With LAK on r2SCAN geometries, we obtain for an In atom (bonded to 5 O and 1 H; to 5 O without the defect; 2.06 Å from the defect) at interstitial H (charge -1; as H on metal; nearest metals In at 1.9 Å, In at 2.1 Å, In at 2.8 Å, In at 2.8 Å and Zn at 2.9 Å) in low-density amorphous InGaZnO4 (4.75 g/cm³) (remark: such values missed their lab check, which had only other elements; a learned potential made the glass; the structure isn't a minimum in HSE06; usually not the lowest form at this charge) a quadrupole coupling C_Q of ¹¹⁵In of 209 MHz.